Simulation summary

LDA run on La3Zn2 (I4/mmm), (001) surface, 9.5 Å film finished: E_vac − EF = 2.94 eV
r2SCAN run on CaTaNbRu3 (I4/mmm) finished: polycrystalline shear wave velocity = 2.834 km/s, θD^el = 363.5 K
PET-OMAD-S (machine-learned potential) run on Nb2In (I4/mmm), neutral vacancy on the Nb sublattice, 27-atom host supercell, Nb-rich regime finished: defect formation enthalpy ΔHf = 1.75 eV
PBEsol+DMFT run on Ni3In (Pm-3m), vanadium incorporated on the In sublattice, 1/8 substitution finished: largest paramagnetic-state d-shell local moment at long times = 0.170 μB, instantaneous d-shell moment (maximum over sites) = 1.897 μB